DFT results

VGaO4 [Cmmm] | MACE-MPA-0 (machine-learned potential) (remark: without LO-TO splitting) | maximum zone-center phonon frequency (no LO-TO splitting) 736 cm-1
MgCdS2 [R3m], +2% biaxial strain in the (0001) plane | DFT-PBEsol | electron effective mass m* 0.18 m_e
Fe2Pt3Co3 [R3m] | EAM (force field) | bulk modulus B_0 187 GPa
Pt2GeSi [Pmc21], +1.5% biaxial strain in the (001) plane, other dimensions held | DFT-PBE | mean nearest-neighbour distance 2.460 Å | minimum first-shell coordination distance d_min of Pt 2.409 Å | largest Pt–ligand distance in the first coordination shell 3.046 Å
HfTiN2 [P4/nmm] | DFT-PBE | E_form -1.73 eV/atom
SrCaAl2O6 [P4/mmm], at 9 GPa | DFT-PBE | calculated bandgap energy 0.00 eV
CdI2-type MgBr2 [P-3m1], +0.5% biaxial strain in the (0001) plane | HSE06@PBE | calculated bandgap energy 5.48 eV; vs expt.: unstrained MgBr2 (P-3m1): band gap = 8.2 eV
Pb8SSe7 [Pmmm] | revPBE (remark: doubtful) | electron effective mass m* 0.13 m_e
CaSrF4 [Imma] | HSE06@PBE | calculated bandgap energy 9.10 eV
GeBi3SbTe7 [P3m1] | rev-vdW-DF2 | atomic volume 33.1 Å^3/atom
Ta2YScO8 [C2] | DFT-PBEsol (remark: doubtful: it includes the strain energy of another functional's geometry) | E_form -3.29 eV/atom
body-centered cubic Nb | DFT (LDA) | average DOS within approximately ±0.2 eV of the Fermi level 1.434 states/eV per atom | average band velocity magnitude at E_F 5.883 10⁵ m/s
LaIr3Ge2 [P6/mmm], +1.5% uniaxial strain along [1-100] | DFT-r2SCAN | frequency of the lowest Γ-point optical mode (negative values denote imaginary frequencies) 48.69 cm-1
NiPt2Co [Cmmm], +1% biaxial strain parallel to (010) | DFT-PBEsol | magnetic moment 0.88 Bohr magnetons per atom
BiAgSe2 [R-3m] | DFT-PBEsol | theoretical density 6.227 g cm⁻³ | mean nearest-neighbour distance 2.551 Å | lattice parameter a 4.284 Å | unit-cell parameter c 23.89 Å | average Se-site bond length (first coordination sphere) 2.428 Å; vs expt.: BiAgSe2 (P-3m1): density = 7.95 g/cm³ (300 K, X-ray density)
Ti2LaKO6 [Amm2] | DFT-PBE (remark: doubtful) | hole effective mass (harmonic mean over directions) 1.276 m_e
Mo5B2Si [I4/mcm] | DFT-PBEsol | E_form -0.46 eV/atom
ZnCdSe2 [R3m] | DFT-PBEsol | theoretical density 5.532 g cm⁻³ | mean nearest-neighbour distance 2.490 Å | lattice parameter a 4.132 Å | unit-cell parameter c 20.45 Å | shortest distance between cadmium and a neighbouring atom 2.598 Å
SiF4, atomically thin sheet | r2SCAN+SOC | calculated bandgap energy 8.34 eV
GeSnO3 [Amm2], at 2.5 GPa | DFT-PBE (remark: without LO-TO splitting) | maximum zone-center phonon frequency (no LO-TO splitting) 693 cm-1
Zr2Ti2Si3Ge [Pm] | optB88-vdW (remark: doubtful: it includes the strain energy of another functional's geometry) | E_form -0.69 eV/atom
B3 AlSb | DFT (LDA) | calculated min. direct gap 1.526 eV; vs expt.: smallest direct gap = 2.21 eV (298 K)
CoLiF4 [P2_1/c], +2% uniaxial deformation along [010] | mBJ | calculated bandgap energy 3.18 eV
ZrAl2BaO6 [I-42m] | MACE-MPA-0+D3(BJ) (machine-learned potential) | atomic volume 10.9 Å^3/atom